Ba4HfSnRu2O12 in R-3m was studied in r2SCAN, where its magnetic moment equals 0.20 μB per atom. Within PBEsol, the (101) face of SSc₂ in P4/nmm (10.1 Å thick) is found to have a density of states within about 0.2 eV of the Fermi level of 1.100 states/eV per atom. Within optPBE-vdW, the (11-20) face of Cu₃Ni₂Pt in P3m1 (7.8 Å thick) is found to have a density of states within about 0.2 eV of the Fermi level of 0.995 states/eV per atom, a spin polarisation near the Fermi level of -42.86 % and a largest spin moment on one atom of 0.620 μB. Within PBEsol, Ga-site Zn in ordered Ga₀.₅Al₀.₅As in P-3m1 (substituted fraction x = 1/9) is found to have a substitution energy of 0.21 eV. A (10-10) film of WCr2 (about 8 Å thick) was studied in SOGGA, where its density of states within about 0.2 eV of the Fermi level equals 1.209 states/eV per atom. As-site Si (site 1 of 2) in AsGa₃NP in P3m1 (substituted fraction x = 1/8) was studied in r2SCAN, where its lattice constant a equals 3.685 Å, its lattice constant c equals 18.20 Å, its mean distance from the doped site to its 4 nearest neighbours equals 2.342 Å and its change in volume per atom equals -0.494 %. Within mBEEF, Ti-site Sb in AgCrS₄Ti in I2₁2₁2₁ (substituted fraction x = 1/4) (remark: doubtful) is found to have a net spin moment of the cell of 11 μB. Within r²SCAN+SOC, the neutral La vacancy in Cu₂LaNi₃ in P6/mmm (vs. pure elements, 36 atoms/cell) (remark: doubtful: it includes the strain energy of another functional's geometry) is found to have a formation energy of 3.86 eV.